Compound & Space group & Case & Method & Remark & Result \\
\hline
rutile GeO2 & - & nitrogen substituting for oxygen, spin-polarized, total moment 1 μB at charge state 0 and 0 μB at charge state -1 & HSE06 & such values missed their lab check & photoluminescence linewidth at 0 K for recombination of a valence-band hole with the defect in charge state -1 0.63 eV \\
zinc-blende GaAs & F-43m, No. 216 & silicon substituting for arsenic paired with a gallium vacancy, spin-polarized, total moment 1 μB at charge state -1 and 0 μB at charge state -2 & DD-r2SCAN & one charge is never the lowest (negative U); such values missed their lab check & free-to-bound emission linewidth at 0 K (electron capture in charge state -1) 0.11 eV; photoluminescence linewidth at 0 K for recombination of a valence-band hole with the defect in charge state -2 0.08 eV \\
Si-I & - & carbon in an interstitial position, spin-polarized, total moment 1 μB at charge state +1 and 0 μB at charge state 0 & r²SCAN & such values missed their lab check & free-to-bound emission linewidth at 0 K (electron capture in charge state +1) 0.13 eV \\
HfZrO4 & Pc & interstitial N, net spin 0 μB at charge +5 and 1 μB at charge +4, in a metastable form at charge +5 & DD-r2SCAN & a lower electronic state was found; one charge is never the lowest (negative U); an unsure charge correction; a lower structure may be missing; such values missed their lab check & free-to-bound emission linewidth at 0 K (electron capture in charge state +5) 0.51 eV \\
InGaZnO4 & P2/m & Mg on Zn's site next to N on O's site, with its cations ordered, on the O site with 2 Ga + 2 Zn neighbours at a mean 2.03 Å, net spin 1 μB at charge 0 and 0 μB at charge -1 & DD-r2SCAN & the pair isn't bound at some charges; such values missed their lab check & photoluminescence linewidth at 0 K for recombination of a valence-band hole with the defect in charge state -1 0.50 eV \\
monoclinic ZrO2 & - & interstitial zirconium, spin-polarized, total moment 1 μB at charge state +3 and 0 μB at charge state +2 & HSE06 & the host also self-traps holes; such values missed their lab check & photoluminescence linewidth at 0 K for recombination of a valence-band hole with the defect in charge state +2 0.47 eV \\
hexagonal La2O3 & P-3m1, No. 164 & carbon substituting for oxygen, overall spin moment 1 μB when the defect charge is +3, 2 μB when it is +2, metastable arrangement when it is +2 & r²SCAN & one charge is never the lowest (negative U); the host also self-traps holes; such values missed their lab check & photoluminescence linewidth at 0 K for recombination of a valence-band hole with the defect in charge state +2 0.42 eV \\
zircon-type ZrSiO4 & - & phosphorus substituting for silicon, overall spin moment 1 μB when the defect charge is -2, 0 μB when it is -3, metastable arrangement when it is -2 & DD-r2SCAN & it has rearranged away from the named sites; one charge is never the lowest (negative U); such values missed their lab check & photoluminescence linewidth at 0 K for recombination of a valence-band hole with the defect in charge state -3 0.57 eV \\